First-principles data

Q: What does optB88-vdW//r2SCAN+rVV10 give for the reaction O-H* + Si2Cl6 → O-Si(SiCl3)Cl2* + HCl on a-SiO₂ (4.1 OH/nm²) (surface cell area 1.45 nm²) (remark: not checked against measurements; one patch of a glass that a learned potential made; the slab has a lower form)?
A: The reaction energy (from the separated reactants to the adsorbed products) is -1.18 eV, the reaction energy (from the separated reactants to the separated products) is -0.77 eV and the desorption energy of the gaseous product is 0.41 eV.

Q: What does DFT-r2SCAN give for vanadium (V, which isn't a vacancy) on Hf's site in monoclinic HfO2 (P21/c) (in its lowest form at each charge) (remark: the supercell may bias an open shell's anisotropy; not checked against measurements)?
A: The slope of the formation energy with tensile biaxial strain in the (001) plane (charge 0) is 125 meV/% and the slope of the formation energy with tensile strain under uniaxial stress along [100] (charge 0) is 38 meV/%.

Task: estimate the HSE06 on r2SCAN geometries result for an O atom (bonded to 1 In, 1 Ga and 2 Zn at 1.90 to 2.22 Å) in low-density amorphous InGaZnO₄ (5.53 g/cm³) (undefected host, quenched structure no. 4) (remark: such values missed their lab check; a learned potential made the glass).
Answer: quadrupole coupling C_Q of ¹⁷O 3.20 MHz

Task: estimate the DFT-PBEsol result for the band of the rock of CH3 bonded to O (4 modes per cell) at the reacting site after the step Si-H* + Si(nPr)(OMe)3 → Si-Si(nPr)(OMe)2* + MeOH on Si(100)-(2×1):H with one H bonded to each Si of every dimer (1.2 nm² surface cell) (remark: not checked against measurements; the product may have lower forms).
Answer: infrared intensity (per cell, field normal to the surface) 5.2 km/mol

Q: What does rev-vdW-DF2 give for the reaction Mo(CH2CHCH2)Cp(CO)2* + O* → Mo(CH2CCH2)Cp(CO)2* + OH* on Mo(111) (remark: this method puts whole depositions too far uphill)?
A: The reaction energy (each species adsorbed separately) is -0.85 eV.

Q: What does vdW-DF2 give for F₂ adsorbed on Ru(0001) precovered with 1 ML H in fcc hollows (coverage 0.99 per nm², reacted: split into HF (with H from the surface, unbound) and F (on Ru), 1 F-F bond opened)?
A: The shortest bond from adsorbate F to surface H is 0.95 Å.

Q: What does DFT-HSE06 give for interstitial Ga (Gaᵢ) diffusion in beta-silicon carbide (path: the lowest for long-range travel, charge +3) (remark: a rival form or path lies close; not checked against measurements)?
A: The lowest principal value of the saddle's elastic dipole less the ground state's orientation average (positive if it expands the crystal) is -6.5 eV, the middle principal value of the saddle's elastic dipole less the ground state's orientation average (positive if it expands the crystal) is 7.0 eV and the highest principal value of the saddle's elastic dipole less the ground state's orientation average (positive if it expands the crystal) is 7.0 eV.

Q: What does DFT-r2SCAN give for an O atom (bonded to 3 Ga; 2.73 Å from the defect) at interstitial H (charge -1; as a hydroxyl; nearest metals In at 2.6 Å, Ga at 2.6 Å, In at 2.6 Å, Ga at 2.9 Å and Ga at 3.3 Å) in amorphous In-Ga-Zn-O (In:Ga:Zn = 1:2:1) (remark: such values missed their lab check; a learned potential made the glass; metals trap two of the electrons, and in HSE06 such forms are almost never as stable as charge +1; includes a lasting rearrangement of the glass)?
A: The quadrupole coupling C_Q of ¹⁷O is 5.86 MHz and the field-gradient asymmetry η is 0.44.